Computed values

| crystal | space group | functional | electronic band gap at the r2SCAN+SOC level [eV] |
|---|---|---|---|
| CuCsPS3 | P21/c, no. 14 | r²SCAN + spin-orbit coupling | 2.36 |